{"formula": "PdHf7O16", "sg": "P1", "case": "(201) surface", "xc": "r2SCAN", "E_surf [J/m^2]": 1.38}
{"formula": "monoclinic ruthenium silicide (RuSi2)", "sg": "C2/m, monoclinic", "case": "(20-1) facet", "xc": "r2SCAN", "E_surf [J/m^2]": 1.84}
{"formula": "triclinic PbSn3Nb4O12F4 (100) surface", "sg": "P1, triclinic", "xc": "r2SCAN+rVV10", "E_surf [J/m^2]": 0.28}
{"formula": "orthorhombic barium zinc selenide (Ba2ZnSe3)", "sg": "Pnma, orthorhombic", "case": "(101) facet", "xc": "r2SCAN+rVV10", "E_surf [J/m^2]": 0.61}
{"formula": "orthorhombic MgAl6GeP8 (110) surface", "sg": "Pmn21, orthorhombic", "xc": "r2SCAN", "E_surf [J/m^2]": 0.82}
{"formula": "CaMgSnTe3", "sg": "P3m1", "case": "(01-13) surface", "xc": "r2SCAN+rVV10", "E_surf [J/m^2]": 0.43}
{"formula": "monoclinic NbTe2Br2 (001) surface", "sg": "C2/m, monoclinic", "xc": "r2SCAN+D4", "E_surf [J/m^2]": 0.09}
{"formula": "hexagonal potassium vanadium sulfide (KV3S6)", "sg": "P-62m, hexagonal", "case": "(0001) facet", "xc": "r2SCAN", "E_surf [J/m^2]": 0.27}
{"formula": "half-Heusler MgAuSn (100) surface", "xc": "r2SCAN", "E_surf [J/m^2]": 0.99}
{"formula": "tetragonal Lu3Mg2GaGe2O12 (001) surface", "sg": "I41/acd, tetragonal", "xc": "r2SCAN", "E_surf [J/m^2]": 1.56}
{"formula": "Cs2TeO4", "sg": "Pnma", "case": "(013) surface", "xc": "r2SCAN+rVV10", "E_surf [J/m^2]": 0.32}
{"formula": "cubic iron nickel antimonide (FeNiSb6)", "sg": "Pn-3, cubic", "case": "(201) facet, spin-restricted", "xc": "r2SCAN", "E_surf [J/m^2]": 0.95}